Relaxed structures from a DFT study of Fe on Si's site at the C core of the 90° Shockley partial in SiC (F-43m)

They can include metastable forms and reference structures, such as a clean host or a free molecule. Learned potentials proposed many of the starting structures, and made any amorphous part.

The defect in the perfect supercell (C288FeSi287, charge -1, net moment 5 μB), relaxed in r2SCAN:
576
Lattice="16.0065 -15.0911 0 16.0065 15.0911 0 0 0 12.3218" pbc="T T T"
C 16.007 -13.205 0
Si 17.784 -12.577 0
C 12.449 -10.688 0
C 17.783 -10.691 0
Si 14.227 -10.061 0
Si 19.562 -10.061 -0.001
C 8.892 -8.173 0
C 14.227 -8.174 0
C 19.559 -8.176 0.001
Si 10.67 -7.545 0
Si 16.006 -7.546 0
C 10.67 -5.659 0
C 16.004 -5.66 0
C 21.324 -5.659 0.01
Si 7.114 -5.03 0
Si 12.449 -5.03 0
Si 17.784 -5.032 0
C 7.114 -3.144 0
C 12.449 -3.145 0
C 17.784 -3.145 0
C 23.119 -3.143 0.001
C 28.458 -3.144 0
Si 3.556 -2.515 0
Si 8.892 -2.515 0
Si 14.229 -2.516 0
Si 19.566 -2.517 -0.001
C 3.557 -0.629 0
C 8.893 -0.629 0
C 14.228 -0.63 0
C 19.563 -0.629 0
C 24.892 -0.612 0.01
C 30.236 -0.628 0
Si -0.002 -0.001 0
Si 5.335 0 0
Si 10.671 0.001 0
Si 16.007 -0.001 0
Si 21.344 -0.002 -0.001
C 5.335 1.885 0
C 10.671 1.885 0
C 16.007 1.885 0
C 21.342 1.887 0
C 26.677 1.891 0.001
Si 7.114 2.516 0
Si 12.45 2.515 0
Si 17.785 2.515 0
Si 23.12 2.516 0
Si 28.455 2.516 -0.001
C 7.114 4.399 0
C 12.451 4.398 0
C 17.785 4.401 0
C 23.12 4.404 0
Si 8.893 5.035 -0.001
Si 14.227 5.032 0
Si 19.563 5.03 0
Si 24.898 5.031 0
C 8.893 6.914 0
C 14.229 6.916 0
C 19.564 6.917 0
Si 16.005 7.546 0
Si 21.341 7.546 0
Si 10.676 7.551 0.006
C 16.01 9.432 0
C 21.343 9.433 0
Si 12.446 10.054 0.006
Si 17.785 10.06 0
C 17.786 11.947 0
Si 14.223 12.573 0
C 10.726 9.393 0.09
Si 15.116 -12.577 1.54
C 15.116 -10.69 1.54
C 20.452 -10.69 1.54
Si 11.559 -10.061 1.54
Si 16.895 -10.061 1.54
C 11.559 -8.174 1.54
C 16.893 -8.175 1.541
C 22.231 -8.174 1.54
Si 8.003 -7.545 1.54
Si 13.338 -7.546 1.54
Si 18.673 -7.546 1.54
C 8.003 -5.658 1.54
C 13.337 -5.659 1.54
C 18.666 -5.66 1.544
C 24.008 -5.659 1.54
Si 9.781 -5.03 1.54
Si 15.116 -5.031 1.54
Si 20.447 -5.032 1.542
Si 25.797 -5.037 1.537
C 4.447 -3.144 1.54
C 9.782 -3.144 1.54
C 15.117 -3.145 1.54
C 20.45 -3.143 1.542
C 25.787 -3.143 1.541
Si 6.224 -2.515 1.54
Si 11.56 -2.515 1.54
Si 16.896 -2.516 1.54
Si 22.234 -2.518 1.537
Si 27.564 -2.52 1.536
C 0.89 -0.629 1.54
C 6.225 -0.629 1.54
C 11.56 -0.63 1.54
C 16.896 -0.63 1.54
C 22.229 -0.627 1.542
C 27.566 -0.628 1.54
Si 2.667 0 1.54
Si 8.003 0.001 1.54
Si 13.339 -0.001 1.54
Si 18.675 -0.001 1.54
Si 24.008 0.006 1.542
Si 29.343 -0.003 1.539
C 2.668 1.886 1.54
C 8.003 1.885 1.54
C 13.34 1.883 1.54
C 18.674 1.886 1.54
C 24.007 1.894 1.544
C 29.345 1.887 1.54
Si 4.446 2.516 1.54
Si 9.782 2.516 1.54
Si 15.118 2.515 1.54
Si 20.453 2.515 1.54
Si 25.787 2.516 1.54
C 9.783 4.398 1.54
C 15.118 4.4 1.54
C 20.453 4.402 1.54
C 25.787 4.404 1.541
Si 6.226 5.033 1.539
Si 11.564 5.026 1.544
Si 16.895 5.03 1.54
Si 22.231 5.031 1.54
C 11.567 6.899 1.548
C 16.898 6.916 1.54
C 22.231 6.918 1.54
Si 8.007 7.549 1.536
Si 13.338 7.545 1.542
Si 18.674 7.546 1.54
C 13.358 9.431 1.548
C 18.677 9.432 1.54
Si 15.122 10.059 1.544
Si 20.453 10.061 1.54
C 15.12 11.947 1.54
Si 16.895 12.575 1.54
C 16.006 -13.205 3.08
Si 17.784 -12.576 3.08
C 12.448 -10.69 3.08
C 17.784 -10.69 3.08
Si 14.227 -10.062 3.08
Si 19.564 -10.06 3.08
C 8.892 -8.173 3.08
C 14.226 -8.175 3.08
C 19.562 -8.174 3.08
Si 10.67 -7.545 3.08
Si 16.005 -7.546 3.08
Si 21.344 -7.544 3.079
C 10.67 -5.659 3.08
C 16.002 -5.66 3.081
C 21.339 -5.659 3.081
Si 7.114 -5.03 3.08
Si 12.448 -5.031 3.08
Si 17.782 -5.031 3.081
Si 23.123 -5.032 3.077
C 7.115 -3.143 3.08
C 12.449 -3.145 3.08
C 17.783 -3.144 3.081
C 23.119 -3.144 3.08
C 28.456 -3.145 3.08
Si 3.557 -2.515 3.08
Si 8.893 -2.515 3.08
Si 14.228 -2.516 3.08
Si 19.564 -2.516 3.08
Si 24.901 -2.518 3.077
C 3.558 -0.628 3.08
C 8.893 -0.629 3.08
C 14.228 -0.631 3.08
C 19.562 -0.628 3.081
C 24.897 -0.627 3.081
C 30.234 -0.629 3.08
Si -0.002 -0.001 3.08
Si 5.336 0.001 3.08
Si 10.671 0 3.08
Si 16.007 -0.001 3.08
Si 21.342 -0.001 3.08
Si 26.676 -0.003 3.079
C 5.336 1.887 3.08
C 10.672 1.884 3.08
C 16.007 1.885 3.08
C 21.341 1.888 3.081
C 26.676 1.887 3.08
Si 7.115 2.517 3.08
Si 12.452 2.512 3.081
Si 17.785 2.515 3.08
Si 23.119 2.518 3.081
Si 28.454 2.514 3.08
C 7.114 4.401 3.08
C 12.453 4.393 3.083
C 17.786 4.401 3.08
C 23.119 4.405 3.081
Si 8.895 5.033 3.079
Si 14.229 5.029 3.081
Si 19.563 5.03 3.08
Si 24.898 5.031 3.08
C 8.894 6.917 3.08
C 14.233 6.913 3.082
C 19.565 6.917 3.08
Si 10.675 7.546 3.08
Si 16.008 7.545 3.081
Si 21.342 7.547 3.08
C 10.671 9.432 3.092
C 16.016 9.431 3.083
C 21.344 9.433 3.08
Si 12.45 10.057 3.08
Si 17.788 10.06 3.082
C 17.787 11.947 3.081
Si 14.226 12.573 3.08
Si 15.116 -12.577 4.62
C 15.116 -10.69 4.62
C 20.453 -10.689 4.62
Si 11.559 -10.062 4.62
Si 16.895 -10.061 4.62
C 11.559 -8.174 4.62
C 16.894 -8.175 4.62
C 22.231 -8.174 4.62
Si 8.002 -7.545 4.62
Si 13.337 -7.546 4.62
Si 18.674 -7.545 4.62
C 8.003 -5.658 4.62
C 13.336 -5.66 4.62
C 18.671 -5.659 4.62
C 24.008 -5.658 4.62
Si 9.781 -5.03 4.62
Si 15.115 -5.031 4.62
Si 20.453 -5.031 4.621
Si 25.791 -5.033 4.621
C 4.448 -3.143 4.62
C 9.782 -3.144 4.62
C 15.116 -3.145 4.62
C 20.451 -3.144 4.621
C 25.786 -3.143 4.621
Si 6.225 -2.514 4.62
Si 11.56 -2.516 4.62
Si 16.895 -2.516 4.62
Si 22.233 -2.517 4.62
Si 27.565 -2.519 4.621
C 0.89 -0.629 4.621
C 6.226 -0.628 4.62
C 11.561 -0.63 4.62
C 16.895 -0.629 4.621
C 22.23 -0.628 4.62
C 27.566 -0.629 4.621
Si 2.667 0 4.62
Si 8.004 0.001 4.62
Si 13.34 -0.003 4.62
Si 18.674 0 4.621
Si 24.01 -0.001 4.621
Si 29.343 -0.003 4.621
C 2.668 1.886 4.62
C 8.004 1.886 4.62
C 13.341 1.881 4.62
C 18.674 1.886 4.621
C 24.008 1.889 4.62
C 29.344 1.886 4.621
Si 4.446 2.516 4.62
Si 9.783 2.516 4.62
Si 15.118 2.514 4.621
Si 20.452 2.515 4.621
Si 25.787 2.514 4.621
C 9.783 4.4 4.621
C 15.12 4.398 4.621
C 20.452 4.403 4.621
C 25.787 4.403 4.62
Si 6.226 5.032 4.62
Si 11.563 5.029 4.621
Si 16.896 5.03 4.62
Si 22.23 5.033 4.62
C 11.564 6.912 4.621
C 16.899 6.915 4.621
C 22.231 6.919 4.62
Si 8.006 7.548 4.62
Si 13.34 7.544 4.621
Si 18.675 7.546 4.621
C 13.344 9.43 4.621
C 18.68 9.432 4.621
Si 15.119 10.058 4.621
Si 20.455 10.061 4.62
C 15.119 11.946 4.621
Si 16.895 12.575 4.621
C 10.671 9.432 6.149
C 16.006 -13.205 6.161
Si 17.784 -12.576 6.161
C 12.448 -10.69 6.161
C 17.784 -10.69 6.161
Si 14.227 -10.062 6.161
Si 19.564 -10.06 6.161
C 8.892 -8.173 6.161
C 14.226 -8.175 6.16
C 19.562 -8.174 6.161
Si 10.67 -7.545 6.161
Si 16.005 -7.546 6.16
Si 21.344 -7.544 6.162
C 10.67 -5.659 6.161
C 16.003 -5.66 6.16
C 21.339 -5.659 6.16
Si 7.114 -5.03 6.161
Si 12.448 -5.031 6.161
Si 17.782 -5.031 6.16
Si 23.123 -5.032 6.164
C 7.115 -3.143 6.161
C 12.449 -3.145 6.161
C 17.783 -3.144 6.16
C 23.119 -3.143 6.161
C 28.456 -3.145 6.161
Si 3.557 -2.515 6.161
Si 8.893 -2.515 6.161
Si 14.228 -2.516 6.161
Si 19.564 -2.516 6.161
Si 24.901 -2.518 6.164
C 3.558 -0.628 6.161
C 8.893 -0.629 6.161
C 14.228 -0.631 6.161
C 19.562 -0.628 6.16
C 24.897 -0.627 6.16
C 30.234 -0.629 6.161
Si 5.336 0.001 6.161
Si 10.672 0 6.161
Si 16.007 -0.001 6.161
Si 21.342 -0.001 6.161
Si 26.676 -0.003 6.162
C 5.336 1.887 6.161
C 10.672 1.884 6.16
C 16.007 1.885 6.161
C 21.341 1.888 6.16
C 26.676 1.887 6.161
Si 7.115 2.517 6.161
Si 12.452 2.512 6.16
Si 17.785 2.515 6.161
Si 23.119 2.518 6.16
Si 28.454 2.514 6.161
C 7.114 4.402 6.161
C 12.453 4.393 6.158
C 17.786 4.401 6.161
C 23.119 4.405 6.16
Si 8.895 5.033 6.161
Si 14.229 5.029 6.16
Si 19.563 5.03 6.161
Si 24.898 5.031 6.16
C 8.894 6.917 6.161
C 14.232 6.913 6.16
C 19.565 6.917 6.161
Si 10.675 7.546 6.162
Si 16.008 7.545 6.16
Si 21.342 7.547 6.161
C 16.015 9.431 6.158
C 21.344 9.433 6.161
Si 12.45 10.056 6.162
Si 17.788 10.06 6.16
C 17.787 11.947 6.161
Si 14.226 12.573 6.162
Si 16.005 15.09 6.161
Si 15.116 -12.577 7.701
C 15.116 -10.69 7.701
C 20.452 -10.69 7.701
Si 11.559 -10.061 7.701
Si 16.895 -10.061 7.701
C 11.559 -8.174 7.701
C 16.893 -8.175 7.7
C 22.23 -8.174 7.701
Si 8.003 -7.545 7.701
Si 13.338 -7.546 7.701
Si 18.673 -7.546 7.701
C 8.003 -5.658 7.701
C 13.337 -5.659 7.701
C 18.666 -5.66 7.697
C 24.008 -5.659 7.7
Si 9.781 -5.03 7.701
Si 15.116 -5.031 7.701
Si 20.447 -5.032 7.699
Si 25.797 -5.037 7.704
C 4.447 -3.144 7.701
C 9.782 -3.144 7.701
C 15.117 -3.145 7.701
C 20.45 -3.143 7.699
C 25.787 -3.143 7.7
Si 6.224 -2.515 7.701
Si 11.56 -2.515 7.701
Si 16.896 -2.516 7.701
Si 22.234 -2.517 7.704
Si 27.564 -2.52 7.705
C 0.89 -0.629 7.701
C 6.225 -0.629 7.701
C 11.56 -0.63 7.701
C 16.896 -0.63 7.701
C 22.229 -0.627 7.699
C 27.566 -0.628 7.702
Si 2.667 0 7.701
Si 8.003 0.001 7.701
Si 13.339 -0.001 7.701
Si 18.675 -0.001 7.701
Si 24.008 0.006 7.699
Si 29.343 -0.003 7.702
C 2.668 1.886 7.701
C 8.003 1.885 7.701
C 13.34 1.883 7.701
C 18.674 1.886 7.701
C 24.007 1.894 7.697
C 29.345 1.886 7.701
Si 4.446 2.516 7.701
Si 9.782 2.516 7.701
Si 15.118 2.515 7.701
Si 20.453 2.515 7.701
Si 25.787 2.516 7.701
C 9.783 4.398 7.701
C 15.118 4.4 7.701
C 20.453 4.402 7.701
C 25.787 4.404 7.7
Si 6.226 5.033 7.702
Si 11.564 5.026 7.697
Si 16.895 5.03 7.701
Si 22.231 5.031 7.701
C 11.567 6.899 7.693
C 16.898 6.916 7.701
C 22.231 6.918 7.701
Si 8.006 7.55 7.705
Si 13.338 7.545 7.699
Si 18.674 7.546 7.701
C 13.358 9.431 7.693
C 18.677 9.432 7.701
Si 15.122 10.059 7.697
Si 20.453 10.061 7.701
C 15.12 11.947 7.701
Si 16.895 12.575 7.701
C 16.006 -13.205 9.241
Si 17.784 -12.577 9.241
C 12.449 -10.688 9.241
C 17.783 -10.691 9.241
Si 14.227 -10.061 9.241
Si 19.562 -10.061 9.242
C 8.892 -8.173 9.241
C 14.227 -8.174 9.241
C 19.559 -8.176 9.241
Si 10.67 -7.545 9.241
Si 16.006 -7.546 9.241
Si 21.341 -7.545 9.243
C 10.67 -5.659 9.241
C 16.004 -5.66 9.241
C 21.324 -5.659 9.231
Si 7.114 -5.03 9.241
Si 12.449 -5.03 9.241
Si 17.784 -5.032 9.241
Si 23.116 -5.036 9.248
C 7.114 -3.144 9.241
C 12.449 -3.145 9.241
C 17.784 -3.145 9.241
C 23.119 -3.143 9.24
C 28.458 -3.144 9.241
Si 3.556 -2.515 9.241
Si 8.892 -2.515 9.241
Si 14.229 -2.516 9.241
Si 19.566 -2.517 9.242
Si 24.903 -2.51 9.248
C 3.557 -0.629 9.241
C 8.893 -0.629 9.241
C 14.228 -0.63 9.241
C 19.563 -0.629 9.241
C 24.892 -0.612 9.231
C 30.236 -0.628 9.241
Si -0.002 -0.001 9.241
Si 5.335 0 9.241
Si 10.671 0.001 9.241
Si 16.007 -0.001 9.242
Si 21.344 -0.002 9.242
Si 26.676 0 9.243
C 5.335 1.885 9.241
C 10.671 1.885 9.241
C 16.007 1.885 9.242
C 21.342 1.887 9.241
C 26.677 1.891 9.241
Si 7.114 2.516 9.241
Si 12.45 2.515 9.242
Si 17.785 2.515 9.242
Si 23.12 2.516 9.241
Si 28.455 2.516 9.242
C 7.114 4.399 9.241
C 12.451 4.397 9.241
C 17.785 4.401 9.242
C 23.12 4.404 9.241
Si 8.893 5.035 9.242
Si 14.227 5.031 9.241
Si 19.563 5.03 9.241
Si 24.898 5.031 9.241
C 8.892 6.914 9.241
C 14.229 6.915 9.241
C 19.564 6.917 9.241
Si 16.005 7.546 9.241
Si 21.341 7.546 9.241
Si 10.676 7.551 9.235
C 10.726 9.393 9.151
C 16.01 9.432 9.241
C 21.343 9.433 9.241
Si 12.446 10.054 9.235
Si 17.785 10.06 9.242
C 17.786 11.947 9.241
Si 14.223 12.573 9.242
Si 15.118 -12.574 10.781
C 15.117 -10.688 10.781
C 20.448 -10.696 10.781
Si 11.559 -10.06 10.781
Si 16.895 -10.06 10.781
C 11.559 -8.173 10.781
C 16.893 -8.175 10.781
C 22.22 -8.191 10.781
Si 8.003 -7.545 10.781
Si 13.338 -7.546 10.781
Si 18.673 -7.546 10.781
Si 24.002 -7.54 10.782
C 8.003 -5.658 10.781
C 13.337 -5.659 10.781
C 18.669 -5.66 10.781
C 23.901 -5.698 10.782
Si 9.781 -5.03 10.781
Si 15.117 -5.031 10.781
Si 20.453 -5.033 10.781
Fe 25.787 -5.03 10.782
C 4.447 -3.144 10.781
C 9.782 -3.144 10.781
C 15.117 -3.145 10.781
C 20.452 -3.145 10.781
C 25.788 -3.029 10.781
Si 6.224 -2.515 10.781
Si 11.56 -2.515 10.781
Si 16.897 -2.516 10.781
Si 22.236 -2.519 10.781
Si 27.558 -2.51 10.782
C 0.889 -0.63 10.781
C 6.225 -0.629 10.781
C 11.56 -0.63 10.781
C 16.896 -0.63 10.781
C 22.231 -0.628 10.781
C 27.578 -0.613 10.781
Si 2.666 -0.001 10.781
Si 8.003 0.001 10.781
Si 13.339 0 10.781
Si 18.676 -0.001 10.781
Si 24.012 0.001 10.781
Si 29.347 0.005 10.781
C 2.666 1.884 10.781
C 8.003 1.885 10.781
C 13.34 1.884 10.781
C 18.674 1.886 10.781
C 24.008 1.891 10.781
C 29.349 1.893 10.781
Si 4.444 2.513 10.781
Si 9.782 2.518 10.781
Si 15.117 2.515 10.781
Si 20.453 2.515 10.781
Si 25.788 2.516 10.781
C 9.782 4.4 10.781
C 15.118 4.4 10.781
C 20.453 4.402 10.781
C 25.788 4.404 10.781
Si 6.22 5.026 10.781
Si 11.56 5.035 10.781
Si 16.895 5.031 10.781
Si 22.231 5.031 10.781
C 11.562 6.913 10.781
C 16.897 6.916 10.781
C 22.231 6.918 10.781
Si 13.334 7.548 10.782
Si 18.673 7.546 10.781
C 13.342 9.431 10.781
C 18.676 9.432 10.781
Si 15.113 10.059 10.781
Si 20.453 10.061 10.781
C 15.118 11.947 10.782
Si 16.893 12.574 10.781
Si 21.341 -7.545 12.32
Si 23.116 -5.036 12.315
Si 24.903 -2.51 12.315
Si 26.676 0 12.32
